{"formula": "clean Ru(0001)", "case": "reaction [C6H17N2Si]* + Hf(NMe2)4 → NMe2* + [C6H17N2Si]Hf(NMe2)3* (Hf(NMe2)4 = tetrakis(dimethylamido)hafnium) at a full inhibitor layer of bis(dimethylamino)dimethylsilane (bound by SiMe2(NMe2)2 → SiC6H17N2* + ½ H2; 1.9 per nm²), 10 Pa gas pressure, 1.57 nm² cell", "xc": "transition-state theory on r2SCAN+rVV10", "remark": "not checked against measurements; from a constrained structure, not a true saddle; with estimated vibrations", "log10 of the prefactor of the reaction from the adsorbed state in s⁻¹ (250 °C)": 8.6, "log10 of the rate constant of the reaction from the adsorbed state in s⁻¹ (250 °C)": -12.8}
{"formula": "non-crystalline SiO₂ with 4.1 surface OH groups per square nanometer", "case": "reaction Ru(tmm)(CO)3 → Ru(tmm)(CO)2* + CO (Ru(tmm)(CO)3 = tricarbonyl(trimethylenemethane)ruthenium) at a full inhibitor layer of methanesulfonic acid (bound by MeSO3H + OH* → CH3SO3* + H2O; 3.4 per nm²), 10 Pa gas pressure, 1.45 nm² cell", "xc": "transition-state theory on r2SCAN+rVV10", "remark": "not checked against measurements; from a constrained structure, not a true saddle; one patch of a glass that a learned potential made; the constraint may raise the top; the slab has a lower form; with estimated vibrations", "log10 of the prefactor of the reaction from the adsorbed state in s⁻¹ (250 °C)": 11.9, "log10 of the rate constant of the reaction from the adsorbed state in s⁻¹ (250 °C)": -18.9}
{"formula": "amorphous Si₃N₄ film surface with NH₂ and NH site densities of 4.3 and 4.3 nm⁻², respectively", "case": "reaction [C2F3O2]* + Hf(NMe2)4 → NMe2* + [C2F3O2]Hf(NMe2)3 (Hf(NMe2)4 = tetrakis(dimethylamido)hafnium) at a full inhibitor layer of CF3COOH (bound by CF3COOH + NH2* → C2O2F3* + NH3; 3.4 per nm²), 10 Pa gas pressure, 1.16 nm² cell", "xc": "transition-state theory on r2SCAN+rVV10", "remark": "not checked against measurements; an unconfirmed saddle; its edge-sharing tetrahedra may be unusually reactive; one patch of a glass that a learned potential made; the slab has a lower form; with estimated vibrations", "log10 of the prefactor of the reaction from the adsorbed state in s⁻¹ (250 °C)": 9.2, "log10 of the rate constant of the reaction from the adsorbed state in s⁻¹ (250 °C)": -16.1}